magnesium-doped GaP with a dopant concentration of 1×10¹³ cm⁻³ under an applied strain of +0.4% was studied in VASP (PBEsol) (remark: the next with an even envelope), where its spacing to the next energy level equals 20.9 meV.

Within our DFT code (PBEsol), Si: silicon with 1 C, 2 O and 2 H added, structure f24a30 is found to have a relative energy (starting structure = 0) of -6.72 eV.

the KIn3Cl4 (110) surface (P2_1/m) was studied in r²SCAN+rVV10, where its surface energy per unit area equals 0.23 J/m2.

Cu4ZrS4 (P-42m) was studied in HSE06+D3, where its theoretical direct gap Eg^dir equals 2.40 eV, its mass density equals 4.74 g/cm^3 and its E_hull (compound itself excluded from the hull) equals 124 meV atom⁻¹.

Within r²SCAN, LiAc4AsTe4 (R-3m) is found to have a mass density of 7.04 g/cm^3, an E_coh per atom of 4.49 eV per atom and a DOS at EF of 0.33 per eV per atom.

Ga-doped Ge with a doping level of 10^20.45 cm⁻³ and a growth temperature of 450 °C was studied in HSE (25% exact exchange in Si, 33% in Ge) defect energies in mass action, where its log10 p (cm^-3) equals 20.45.

NdNiIn (P-62m) was studied in r²SCAN, where its ΔHf equals -0.50 eV per atom.

B1 LaN was studied in HSE, where its theoretical direct gap Eg^dir equals 0.73 eV.

Within r²SCAN, PtIn6Ge2O9 (Fm-3m) is found to have a mass density of 7.56 g/cm^3, an E_hull (compound itself excluded from the hull) of -27 meV atom⁻¹ and an E_coh per atom of 4.59 eV per atom.

ThCoSb (Pnma) (without spin polarization) was studied in r²SCAN, where its theoretical band gap equals 0.14 eV.

SrCa3O4 (R-3m) was studied in r²SCAN, where its theoretical direct gap Eg^dir equals 4.28 eV.

Within r²SCAN+rVV10, LaAuC (C2/m) is found to have a cell volume per atom of 20.4 Å³/atom.

the fluorite-type NiSi2 (111) surface (without spin polarization) was studied in r²SCAN+rVV10, where its surface energy per unit area equals 1.36 J/m2.

Ga2Al3 (P-3m1) was studied in r²SCAN, where its magnetic moment equals 0.00 μB/atom.

CsPd2Ag (R-3m) was studied in r²SCAN, where its ΔHf equals 0.06 eV per atom.

Within VASP (PBE, k-mesh), the negatively charged NV center in cubic SiC with Sn at three cap sites and strain components of −2%, −2% and +2% is found to have a zero-phonon line (ZPL) of 0.9433 eV, a radiative lifetime of 114 ns and a z-axis Stark dipole moment of 1.71 D.

the KHF2 (100) surface (Pa-3) was studied in r²SCAN+rVV10, where its surface energy per unit area equals 0.22 J/m2.

LaCI (C2/m) was studied in vdW-DF-cx, where its mass density equals 5.54 g/cm^3 and its DOS at EF equals 0.31 per eV per atom.

Tl2U2O7 (Imma) was studied in GGA-PBEsol, where its magnetic moment equals 0.00 μB/atom.

Within r²SCAN, NpAu2Si2 (I4/mmm) is found to have a theoretical band gap of 0.00 eV.

Within r²SCAN, Tl3PO4 (P6_3) is found to have a mass density of 7.34 g/cm^3, an E_hull (compound itself excluded from the hull) of -190 meV atom⁻¹ and an E_coh per atom of 4.31 eV per atom.

Within r²SCAN, the ThCuSi (10-12) surface (P6_3/mmc) is found to have an E_vac − EF of 3.45 eV.

Within an independent-particle absorption spectrum (r²SCAN, shifted to HSE06's gap), Cu5In2Al3O10 (P-1) (gap: HSE06, wavelength: 589, thickness: 500) is found to have a theoretical blueshift of the optical absorption onset from the electronic band gap of 1.42 eV, a n at 589 nm of 2.21 and a birefringence Δn at 589 nm of 0.294.

Within r²SCAN+rVV10, Ca2Th3 (P-3m1) is found to have a ΔHf of 0.12 eV per atom.